Computed values

[HSE06 ΔSCF on r²SCAN geometries] amorphous InGaZnO₄, O atom (of a hydroxyl; neighbours In at 2.23 Å (which has 5 O), In at 2.31 Å (6 O), In at 2.34 Å (3 O); H at 0.977 Å; 0.98 Å from the defect) at interstitial H (charge -1; as a hydroxyl; nearest metals In at 2.5 Å, In at 2.5 Å, In at 2.6 Å, Zn at 2.9 Å and Ga at 3.1 Å) (remark: a learned potential made the glass; metals trap two of the electrons, and in HSE06 such forms are almost never as stable as charge +1; includes a lasting rearrangement of the glass; without the cell's charged background, about 0.2 eV higher per unit of positive charge): core-level O 1s binding-energy shift (relative to its element's mean in the defect-free film) = 1.94 eV